{"formula": "elementary step CH3NCH2* → CH3NCH* + H* at the Al/Ru-terminated (110) surface of RuAl", "xc": "r²SCAN+rVV10//rev-vdW-DF2", "remark": "not checked against measurements; the slab's lower magnetic state isn't used", "reaction energy (each species adsorbed separately) [eV]": -0.67}
{"formula": "Ti(N(CH3)2)2Cl2 adsorbed on Si-terminated C54-TiSi2(111) precovered with 7.3 CH3 per nm²", "case": "1.36 nm² cell", "xc": "rev-vdW-DF2", "remark": "the surface itself rearranges; the layer rearranges into a lower form than its reference; an adsorbed state may be short-lived; the layer has a lower arrangement that the search missed; may include a further rebuilding of the surface", "net Bader charge on the adsorbate [e]": -0.01, "work function change on adsorption [eV]": -0.12, "highest harmonic wavenumber of the adsorbate [cm-1]": 3027}
{"formula": "amorphous In-Ga-Zn oxide (In:Ga:Zn = 1:3:2)", "case": "O atom (bonded to 2 In, 1 Ga and 1 Zn at 1.94 to 2.24 Å), defect-free, quenched sample 8", "xc": "LAK on r²SCAN geometries", "remark": "such values missed their lab check; a learned potential made the glass", "quadrupole coupling C_Q of ¹⁷O [MHz]": -2.88}
{"formula": "unsupported (0001)-oriented slab of 4 cation layers from the P-3m1 hexagonal polymorph of La2O3", "case": "indexed on a 3.9 × 3.9 × 6.1 Å cell, 2×2 cell, with 3 NH3 taken up on each face per 53 Å² cell", "xc": "r²SCAN+rVV10", "remark": "not checked against measurements", "effective coordination number in cation layer 1 (counted from the surface, mean of both faces)": 5.3, "effective coordination number in cation layer 2 (counted from the surface, mean of both faces)": 6.0}
{"formula": "defect-free freestanding graphene with one Cl atom on it", "xc": "HSE06-D3(BJ) on r²SCAN+rVV10 geometries", "remark": "r2SCAN+rVV10 missed the one such barrier measured; bonds of the sheet break open; partly strain, at r2SCAN+rVV10's lattice constant", "energy relative to the free atom (at the transition state for passing through) [eV]": 13.36, "energy relative to ½ Cl2 (at the transition state for passing through) [eV]": 14.67}
{"formula": "rearranged form of amorphous SiO2 with OH, then modified (added HF: 5.5 per nm²)", "case": "recoil ejection of SiF3 from the surface, kick along the outward normal to the group SiF3 as a whole, which has 2 Si-O bonds to the surface and whose Si lies 1.77 Å below the highest atom, 1.45 nm² cell at 0 K, one trajectory after a recoil of 23.74 eV", "xc": "r²SCAN molecular dynamics", "remark": "a learned potential made the glass", "rise of the SiF3 (at 7.34 fs) [Å]": 0.53, "rise of the SiF3 (at 14.55 fs) [Å]": 1.01, "rise of the SiF3 (at 22.77 fs) [Å]": 1.51, "rise of the SiF3 (at 32.82 fs) [Å]": 2.05, "rise of the SiF3 (at 42.44 fs) [Å]": 2.50, "rise of the SiF3 (at 55.77 fs) [Å]": 3.04}
{"formula": "clean GaAs(110) surface", "case": "etch step CHF3(g) → CHF2 (on 1 As) + F (on 1 Ga) (CHF3 breaking its C-F bond), 1.35 nm² cell", "xc": "r²SCAN+rVV10", "F-C distance at the transition state (a bond that the reaction breaks) [Å]": 1.93, "lower bound on the transition state's imaginary frequency [cm-1]": 533}
{"formula": "cubic NiSi2", "sg": "Fm-3m", "case": "diffusion of interstitial tin", "xc": "PBEsol on r²SCAN geometries", "remark": "not checked against measurements", "migration barrier (in all three dimensions) [eV]": 1.92, "solution energy at the highest saddle (against bulk Sn) [eV]": 6.97}
{"formula": "Si2Cl6* → SiCl2SiCl3* + Cl* step on a NiSi(111) slab with Ni/Si termination and 1.3 iPr-amd per nm² already adsorbed", "case": "1.54 nm² cell, iPr-amd: N,N'-diisopropylacetamidinate", "xc": "optB88-vdW//rev-vdW-DF2", "remark": "the same calculation in rev-vdW-DF2 missed its lab check on clean surfaces' barriers", "activation barrier from the adsorbed reactant [eV]": 0.50, "energy of the transition state relative to the gas-phase reactant [eV]": -0.38}
{"formula": "Wulff-shaped particle of α (corundum, R-3c) Ga2O3", "case": "with water at a chemical potential of -1.5 eV from a free molecule's energy at 0 K, from bulk and surface energies alone", "xc": "LDA on r²SCAN+rVV10 geometries", "remark": "the same calculation in r2SCAN+rVV10 missed its lab check; probably wrong, as the bulk phases come out in the wrong order", "equivalent sphere diameter above which it is more stable than the β (C2/m) phase (at that phase's density) [nm]": 46}
{"formula": "first intermediate in the aqueous cleavage of the Ge-Si bond of GeH2(OH)-SiH3 (a cluster model of SiGe) by F⁻ with NH4⁺", "case": "3 further explicit waters, etchant at 1 mol/L, its parts already together, associative path; at this point: adduct", "xc": "B3LYP-D4/C-PCM", "Ge-Si distance (bond to the leaving group) [Å]": 2.385, "Ge-F distance (new bond) [Å]": 2.389, "angle between the new bond and the bond to the leaving group [degrees]": 77}
{"formula": "second transition state (TS2) of Ge–Si bond oxidation by the ClO⁻ anion in water, GeH(SiH3)2–SiH3 SiGe model cluster", "case": "3 further explicit waters, etchant at 1 mol/L, multistep oxidation; at this point: Ge-O forms, Ge-Si breaks and O-Cl breaks", "xc": "B3LYP-D4/C-PCM", "Ge-Si distance (bond to the leaving group) [Å]": 2.480, "magnitude of the imaginary frequency [cm-1]": 259, "Ge-O distance (forming bond) [Å]": 2.758, "angle between the forming bond and the bond to the leaving group [degrees]": 41}